With optB88-vdW//rev-vdW-DF2, we obtain for CHCHCCH* dissociation to CHCHCC* + H* at the (10-15) surface of ruthenium (remark: the same calculation in rev-vdW-DF2 missed its lab check) an energy barrier for the surface reaction from the adsorbed initial state of 0.53 eV.
Calculations on *SiH2OCH3 decomposition to *CH3O + *SiH2 over the Si-terminated (021) facet of ZrSi2 (lattice constants c < a < b) with RPBE//rev-vdW-DF2 yield an energy barrier for the surface reaction from the adsorbed initial state of 0.78 eV.